Simulation summary

Crystal  Space group  Case  Functional  Median free path (heat carriers) [nm]  Median speed (heat carriers) [km/s]  Median lifetime (heat carriers) [ps]
RhBO3  R-3c  at 600 K  r2SCAN  67  4.5  13
B2 RuAl  Pm-3m  at 600 K  r2SCAN  98  3.4  26
CuGaCr4Se8  F-43m  at 600 K  r2SCAN  49  2.4  16
rhombohedral chromium tribromide  -  for T = 600 K  r2SCAN+U+rVV10  12  1.8  6.3
olivine-type Mg2SiS4  No. 62  for T = 300 K  r2SCAN  29  3.5  7.4
platinum disulfide (PtS2)  No. 166  for T = 300 K  r2SCAN+rVV10  370  3.1  76
Ba3Cr2MoO9  No. 194  for T = 600 K  r2SCAN+U  27  3.1  6.9
LaOSe  No. 64  for T = 600 K  r2SCAN  3.3  2.4  1.3
PtSe2O5  No. 15  for T = 600 K  r2SCAN+rVV10  11  1.8  6.2
Ni2Sc2O7  Fd-3m  at 600 K  r2SCAN+U  33  5.0  5.5
Sr3P3N7  No. 13  for T = 600 K  r2SCAN  16  3.2  4.9
Sr2ThH8  Immm  at 300 K  r2SCAN  32  2.4  15
Ti2GaN  P63/mmc  at 600 K  r2SCAN  15  3.6  4.4
KAuO  No. 139  for T = 300 K  r2SCAN  35  1.3  21
CrTiWO6  No. 102  for T = 300 K  r2SCAN+U  57  3.5  14
manganese tantalate (MnTa2O6)  No. 136  for T = 600 K  r2SCAN+U  7.7  2.8  2.6